* cyclo[CCCH2CH2CH(O)CCH2CH] adsorbed on Ir(100): rev-vdW-DF2 minimum adsorbate–surface O–Ir distance 2.11 Å, minimum adsorbate–surface C–Ir distance 2.04 Å, length of the O–C bond in the adsorbed state 1.46 Å, length of the longest C-C bond within the adsorbed species 1.57 Å
* β-silicon nitride, silicon antisite on the nitrogen site next to a boron-for-silicon substitution, N site surrounded by 3 Si atoms averaging 1.74 Å away, m_tot(q = -1) = 1 μB, m_tot(q = -2) = 0 μB, q = -1 not in its ground-state configuration: DD-r²SCAN (remark: one charge is never the lowest (negative U); the same atoms are lower as another defect) (-/2-) charge transition level above the VBM 4.23 eV, (-/2-) charge transition level below the CBM 2.72 eV
* amorphous In-Ga-Zn-O (In:Ga:Zn = 3:1:1), O atom (bonded to 1 In, 1 Ga and 1 Zn; 2.53 Å from the defect) at interstitial H (charge -1; as H on metal; nearest metals In at 1.9 Å, In at 1.9 Å, Ga at 3.2 Å, Ga at 3.3 Å and Ga at 3.3 Å): r²SCAN (remark: not checked against measurements; a learned potential made the glass; usually not the lowest form at this charge; without the cell's charged background, about 0.2 eV higher per unit of positive charge; with the core hole its sign may differ) O 1s XPS binding energy shift (initial-state approximation) referenced to the mean of all O sites in the defect-free film -0.26 eV, initial-state O 1s core-level binding energy shift relative to the same atom in the defect-free structure -0.28 eV
* Si–H bond breaking in the silicon cluster model Si(SiH₃)(OH)₂–H by the HF₂⁻ anion and NH₄⁺ cation in aqueous solution, associative route in 1 M pre-associated etchant with 3 extra explicit solvent waters: PBE0-D3(BJ)/SMD//B3LYP-D4 (remark: this method missed its lab check) activation free energy at 25 °C (largest rise from the reactants or any earlier minimum) 55.4 kJ mol⁻¹, base-10 logarithm of the per-bond Eyring rate in s⁻¹ at 25 °C and a pre-associated etchant concentration of 1 mol L⁻¹ 3.1
* bare rutile SnO₂(110), ordered monolayer of C6H6O (R-OH → RO* + H*, R = phenyl, H* on a surface anion), 2-molecule cell, 3.11 molecules/nm²: r²SCAN+rVV10 on rev-vdW-DF2 geometries (remark: this kind of calculation missed its lab check; sensitive to the slab's thickness; such changes were mostly too negative) vacuum level shift ΔE_vac on coating, excluding band bending -1.27 eV
* Rh2/Al(111), lowest-energy configuration found, surface reaction allowed: r²SCAN+rVV10 (remark: this method missed its lab check; it reacts with the surface, and a lower structure may well be missing) average adatom–adatom binding energy per atom of the cluster, isolated-adatom reference (positive = attractive) 0.32 eV
* Σ5 (210)[001] symmetric tilt coincidence-site-lattice boundary in CsCl-type NiAl with Ti occupying the Ni site, preferred segregation site, areal solute density 1/0.73 nm⁻²: r²SCAN shortest Ti-Ni distance from the solute 2.37 Å, shortest Ti-Al distance from the solute 2.60 Å, μ_Hirshfeld(Ti solute) 0.00 μB, Voronoi volume of the Ti solute 13.5 Å^3
* O_i near the o-Hf₀.₅Zr₀.₅O₂(100)/a-SiO₂ interface, 0.8 Å into the amorphous SiO2 from interface 2, bonded to 1 O + 1 Si at charge +2, bonded to 1 Hf + 2 Si at charge -2, Fermi level at the VBM of orthorhombic Hf0.5Zr0.5O2, against O2 molecules: HISS (remark: one site in one model; not checked against measurements) formation energy of the defect with charge q = +1 -1.51 eV, formation energy of the defect with charge q = 0 0.51 eV, formation energy of the defect with charge q = -1 4.55 eV
* shorted metal-ferroelectric-metal structure of Pca2_1 Hf₀.₅Zr₀.₅O₂(001) with Mo(110) as top and bottom electrodes, film of 8 cation layers, cation-ordered alloy, lattice-matched bcc Mo, sharp interfaces and one domain, cubic fluorite as the P = 0 reference, first metal plane of the top electrode made of W, P down, away from the top interface: r²SCAN+rVV10 (remark: not checked against measurements) polarization along the film normal for the mid-film structure at zero electric field, with respect to cubic fluorite 55.3 μC cm⁻², D at the film center 55.5 μC cm⁻², out-of-plane strain at the film center relative to bulk with the same in-plane lattice parameters -0.1 %, average out-of-plane polar cation–anion displacement in the bulk 0.29 Å
* La,Ta-codoped polar orthorhombic HfO₂ (Pca2₁) with 6.25% La and 6.25% Ta on the cation sites, epitaxial constraint: polar phase (001), biaxial strain -2%, orientation of lowest energy for this phase, 1 SQS, Hf₂₈La₂Ta₂O₆₄: r²SCAN+rVV10 La effective coordination number 6.8, average bond distance of La to its bonded neighbors 2.362 Å, Hf effective coordination number 6.7, average bond distance of Hf to its bonded neighbors 2.131 Å, Ta effective coordination number 6.5, average bond distance of Ta to its bonded neighbors 2.043 Å
* 2H-MoS2 (P63/mmc) with Re on 4.17% of the Mo sites (7.7×10²⁰ cm⁻³), bulk layered crystal, periodic array of neutral dopants, at the undoped r2SCAN+rVV10 lattice, no spin-orbit coupling: HSE06 on r²SCAN+rVV10 geometries (remark: this method missed its lab check) optical effective mass m*_opt from rigidly filling the undoped host's conduction band with as many electrons 0.658 mₑ, unscreened plasma energy of the undoped host in the rigid-band approximation at the same electron concentration 1.27 eV
* rutile GeO₂ (P42/mnm) containing 1.5×10²¹ cm⁻³ substitutional H on O sites (2.08% site fraction), periodic neutral impurities, r2SCAN lattice of the undoped host, spin-orbit coupling neglected: LAK on r²SCAN geometries (remark: not checked against measurements; the mass is rough, as the band is strongly mixed) band velocity renormalization v/v_undoped at the Fermi surface (corrected for Brillouin-zone folding) 0.59
* corundum (aluminum oxide), magnesium-for-aluminum substitution next to a chlorine-for-oxygen substitution, charge 0, atom: Al with 5 O at 1.78 to 2.01 Å and 1 Cl at 2.12 Å, 2.1 Å from the defect: HSE06 ΔSCF on r²SCAN geometries (remark: such values missed their lab check, which had only other elements) Al 2p core-level shift (CLS) referenced to the ideal bulk crystal 0.07 eV
* gaseous SnOBr2, name: dibromooxotin: G0W0@ωB97X-D3(BJ)//ωB97X-D3(BJ) (remark: not checked against measurements) electron binding energy of occupied level 2, numbered downward from the highest with degenerate levels taken together 11.5 eV, electron binding energy of occupied level 3, numbered downward from the highest with degenerate levels taken together 11.5 eV, electron binding energy of occupied level 4, numbered downward from the highest with degenerate levels taken together 11.8 eV, electron binding energy of occupied level 5, numbered downward from the highest with degenerate levels taken together 12.5 eV, electron binding energy of occupied level 6, numbered downward from the highest with degenerate levels taken together 12.6 eV, electron binding energy of occupied level 7, numbered downward from the highest with degenerate levels taken together 13.4 eV
* V_O decorated with 2 H near the interface between SiO₂ and the (11-20) face of 4H-SiC, distance from interface 1 into the amorphous SiO₂: 0.6 Å: HISS (remark: one site in one model; a nearby site is lower; a lower state of another sort isn't counted; not checked against measurements) energy released on binding 2 free H atoms at constant charge +2 6.43 eV
* aqueous cleavage of the Sn-O bond of Sn(CH3)(OH)2-OSn(OH)2CH3 (a cluster model of a tin-oxo resist) by water, microsolvated by 3 additional waters, hydrolysis in pure water: ωB97M-V/SMD//B3LYP-D4 (remark: this method missed its lab check; includes the metal's uptake of water; the metal may hold too few waters; forms with a further bridge, which can be much lower, were left out) Gibbs free energy of association of the separated reactants into the reactant complex at 25 °C -15.8 kJ mol⁻¹, Gibbs energy of the activated complex for tin–oxygen bond rupture minus that of the isolated reactants at 25 °C 3.9 kJ mol⁻¹, relative free energy of the product complex (PC) at 25 °C, with the sum of the isolated reactants set to zero -6.3 kJ mol⁻¹
* amorphous In-Zn mixed oxide with a molar In-to-Zn ratio of 1:2, In atom (bonded to 5 O at 2.10 to 2.20 Å), defect-free, melt-quenched sample 6: r²SCAN with semicore states (remark: such values missed their lab check, which had only other elements; a learned potential made the glass; the sign means little, as η is near 1) QCC C_Q for In-115 -108 MHz
* Si dangling bond with two Si and one O back-bonds near the SiO₂/Si(001) interface (model 3), 0.7 Å into the Si from interface 2, total charge 0, reaction: Si-H + H′2 → Si-H′ + HH′: r²SCAN + transition-state theory with a kT/h prefactor (remark: one path at one site in one model; the products have a lower arrangement; the same calculation in HSE06 missed its lab check) log10 kr (s⁻¹, ZPE-corrected, T = 125 °C) -3.4, log10 kr (s⁻¹, ZPE-corrected, T = 400 °C) 3.5
* Al-site-doped AlAs (F-43m) with 6.8×10²⁰ Zn atoms per cm³ (3.12% of that sublattice), periodic neutral impurities, r2SCAN lattice of the undoped host, spin-orbit coupling neglected: TASK on r²SCAN geometries (remark: not checked against measurements) EV − EF 0.130 eV, depth of the Fermi level below the CBM 2.527 eV
* MgZn7Se8 (F-43m), Pt on Mg's site, an ordered alloy: r²SCAN nearest-neighbour Pt–Se distance, charge state 0 2.47 Å, magnitude of the Pt displacement from its lattice site for defect charge 0 0.22 Å, nearest-neighbour Pt–Se distance, charge state -1 2.48 Å, magnitude of the Pt displacement from its lattice site for defect charge -1 0.15 Å, nearest-neighbour Pt–Se distance, charge state -2 2.46 Å, magnitude of the Pt displacement from its lattice site for defect charge -2 0.78 Å
* InAl3P4 (P-43m), interstitial Ta, an ordered alloy: HSE (remark: a lower state may be missing; spin-orbit coupling matters here, and is left out; less sure for a partly filled d or f shell; the host's gap may be too narrow; this method missed its lab check) (2+/+) charge transition level above the VBM 1.27 eV, (2+/+) charge transition level below the CBM 1.13 eV, (+/0) charge transition level above the VBM 1.82 eV, (+/0) charge transition level below the CBM 0.58 eV
* clean 2×1-reconstructed Si(001) surface, band of the wag of AsH2 bonded to Si (mixed with the antisymmetric Si-C stretch of CH bonded to three Si; skeletal bend at CH bonded to three Si; one mode per cell) at the reacting site after the step AsH3(g) → AsH2* + H* (at the two atoms of one dimer (bare Si and bare C)), 2.4 nm² supercell: GGA-PBEsol (remark: not checked against measurements; the product may have lower forms; less sure, as it couples to atoms that were held) infrared intensity per cell for polarization perpendicular to the surface 1.0 km/mol
* Ga-site-doped GaSb (F-43m) with 2.7×10²⁰ Cd atoms per cm³ (1.56% of that sublattice), periodically repeated neutral impurity, at the pure host's r2SCAN+rVV10 lattice constants, SOC not included: r²SCAN (remark: not checked against measurements) L-valley energy relative to the conduction band minimum in the undoped host 0.194 eV, doping-induced shift of the L valley relative to the conduction band edge -0.004 eV, energy above the CBM of the electron valley 0.81 of the way from the zone center to X, without doping 0.558 eV, doping-induced shift of the conduction band valley at 0.81 of the way from Γ to X relative to the band edge -0.004 eV
* Co diffusion in bulk Rh: r²SCAN (remark: this method missed its lab check) Q (formation + migration) 3.44 eV
* the transition state of the gas-phase protolysis Si(CH3)2(N(CH3)2)(OCH3) + CH3OH → Si(CH3)(N(CH3)2)(OCH3)2 + CH4, singlet path: ωB97X-D3(BJ) absolute frequency of the imaginary mode 921 cm-1, Hirshfeld fragment charge (first reactant) -0.13 e
* YAG (yttrium aluminum garnet) (Ia-3d, cubic), copper-for-yttrium substitution: DD-RSH-CAM (remark: this method missed its lab check on levels) PL band width W(300 K) for electron capture by the 0 state 0.83 eV
* zirconium diboride (P6/mmm, hexagonal), Cl bound to the B vacancy: PBEsol on rescaled r²SCAN geometries (remark: not checked against measurements) log₁₀ cv for 50% Cl trapping at 100 °C (cv in vacancies per host atom) -92.6, log₁₀ cv for 50% Cl trapping at 400 °C (cv in vacancies per host atom) -51.7, log₁₀ cv for 50% Cl trapping at 800 °C (cv in vacancies per host atom) -32.8
* bare W(110), N atom (bonded to 2 C and Hf) of intact adsorbed Hf(NEtMe)4, coverage 0.67 per nm²: r²SCAN on r²SCAN+rVV10 geometries ground-state Bader charge of N -1.29 e
* ordered Mg₀.₅Zn₀.₅O (Pmc2₁, orthorhombic), interstitial phosphorus, chemically ordered alloy: DD-RSH-CAM (remark: a lower state may be missing; the host's gap may be too wide; this method missed its lab check) (3+/+) charge transition level above the VBM 3.98 eV, (3+/+) charge transition level below the CBM 1.76 eV, (+/0) charge transition level above the VBM 4.16 eV, (+/0) charge transition level below the CBM 1.58 eV, (0/-) charge transition level above the VBM 5.06 eV, (0/-) charge transition level below the CBM 0.67 eV
* dimerized Ge(100)-(2×1), θ(H) = 1 ML, one H on every dimer atom, reaction Ge-H* + ZrCl4 → Ge-Cl* + ZrHCl3 (ligand's swap with surface hydrogen), surface cell area 1.28 nm²: transition-state theory on r²SCAN+rVV10 (remark: not checked against measurements; the products lie above the transition state) log₁₀ of the first-order rate constant for reaction from the adsorbed state, in s⁻¹, at 300 °C 1.7, log₁₀ of the first-order rate constant for reaction from the adsorbed state, in s⁻¹, at 400 °C 3.3
* pristine Si₀.₅Ge₀.₅(100) with buckled dimers in a p(2×2) arrangement, surface Si atom (bonded to Si and 2 Ge, and to O of the adsorbate; 4.2 Å below the adsorbate-free surface's top heavy atom) beside reacted RuO4 (split into ORu (on Ge and Si), 2 × O (on Ge and Si) and O (on Si)), adsorption density 0.82 nm⁻²: r²SCAN+rVV10 (remark: one random arrangement of the alloy; other products may be lower) d(Si–Si) 2.34 Å, d_Si-Ge 2.42 Å, r(Si_surf–O_ads) 1.65 Å
* a-Na₂Si₂O₅, reaction Na-O + H2 → Na-H + H-O of one molecule with one Na-O bond, at a representative 2.24 Å Na–O bond, with the attacked Na coordinated by 5 O, and the leaving O by 1 Si and 3 Na at 86°, 116° and 120° to that bond: r²SCAN on r²SCAN+rVV10 geometries (remark: the same calculation in r2SCAN+rVV10 missed its lab check on reaction energies; a learned potential made the glass; other bonds change too; the search is unsure in glasses with a metal; the attacked bond doesn't fully break; includes a lasting rearrangement of the glass) reaction energy ΔE referenced to the isolated molecule and the bare glass, negative if favorable 1.56 eV